According to PBEsol, potassium orthotungstate (space group C2/m) has a lowest zone-center optical phonon frequency (negative if imaginary) of 27.86 cm⁻¹.

According to rigid-ion Morse (force field), ilmenite-type zinc metatitanate has a lowest zone-center optical phonon frequency (negative if imaginary) of 141.3 cm⁻¹.

At the PET-OMat-S (machine-learned potential) level, HfTa3C4 (space group C2/m) shows a lowest zone-center optical phonon frequency (negative if imaginary) of 97.18 cm⁻¹.

According to MACE-MPA-0 (machine-learned potential), HfNbO4 (space group Pmn21) has a lowest zone-center optical phonon frequency (negative if imaginary) of 16.93 cm⁻¹.

At the PET-OMat-S (machine-learned potential) level, Zn3CdSTe3 (space group Pm) shows a lowest zone-center optical phonon frequency (negative if imaginary) of 33.43 cm⁻¹.

According to MACE-MPA-0 (machine-learned potential), Sn4Au2NiPd (space group P-3m1) has a lowest zone-center optical phonon frequency (negative if imaginary) of 50.49 cm⁻¹.

At the SevenNet-l3i5 (machine-learned potential) level, Hf2LaKSe6 (space group P4/mmm) shows a lowest zone-center optical phonon frequency (negative if imaginary) of -68.08 cm⁻¹.

At the PBEsol level, beta-molybdenum digermanide (space group I4/mmm) ((001) plane strained biaxially by -0.5%) shows a lowest zone-center optical phonon frequency (negative if imaginary) of 197.5 cm⁻¹.

According to PET-OMat-S (machine-learned potential), Cd3Hg3Zn2Se8 (space group Cmm2) (+0.8% biaxial strain in the (001) plane) has a lowest zone-center optical phonon frequency (negative if imaginary) of 22.64 cm⁻¹.

At the vdW-DF-cx level, GaInSe2 (space group P6_3mc) shows a lowest zone-center optical phonon frequency (negative if imaginary) of -29.14 cm⁻¹.

According to PET-OMat-S (machine-learned potential), RhMnTi2 (space group P4/mmm) has a lowest zone-center optical phonon frequency (negative if imaginary) of 156.2 cm⁻¹.

At the PBEsol level, hcp copper (space group P6_3/mmc) ((0001) plane strained biaxially by +1%) shows a lowest zone-center optical phonon frequency (negative if imaginary) of 112.3 cm⁻¹.